Simulation summary

antiferrodistortive strontium titanium trioxide, substitutional Co impurity at the Ti site, charge -2, spin 3/2, about Ci symmetry, nucleus: Ti with 6 O at 1.82 to 2.05 Å, 3.85 Å from the atom with the most spin, mean of 2 alike
functional: PBEsol on HSE06 geometries
remark: hardly checked against measurements for such a metal; some of the distortion may be the host's own
A_iso(⁴⁷Ti): -1.83 MHz
axial component of the ⁴⁷Ti hyperfine tensor, (A∥ − a_iso)/2: -0.30 MHz

rutile (titanium(IV) oxide), substitutional Tc impurity at the Ti site, charge -1, spin 1, about D2h symmetry, nucleus: Ti with 6 O at 1.93 to 1.99 Å, 3.58 Å from the atom with the most spin, mean of 4 alike
functional: HSE06 hybrid DFT
remark: hardly checked against measurements for such a metal; much of the isotropic part may be the PAW potential's error; the orbital term is left out, and may be large
A_iso(⁴⁷Ti): -0.43 MHz